DFT results

When an O atom (bonded to 1 In, 1 Ga and 1 Zn; 3.17 Å from the defect) at an O vacancy holding one H (charge +1; as H on metal; the missing O was bonded to 2 In, 1 Ga and 1 Zn; nearest metals In at 2.1 Å, Zn at 2.2 Å, Ga at 2.2 Å, In at 2.8 Å and Ga at 3.3 Å) in amorphous InGaZnO4 quenched at 3 K/ps is calculated with r2SCAN (remark: such values missed their lab check; a learned potential made the glass; includes a lasting rearrangement of the glass), the oxygen-17 quadrupolar coupling C_Q is 4.99 MHz and the asymmetry ηQ of the quadrupole coupling tensor is 0.34.